Calculations on a Va$_{O}^{0}$ center in matlockite-type cerium(III) oxychloride (24-atom simulation cell) with PBEsol+SOC yield a net magnetic moment of the simulation cell (spin only) of 7.533 μ_B, a highest spin moment of any atom of 0.885 μ_B and a magnitude of the largest atomic orbital magnetic moment of 1.104 μ_B.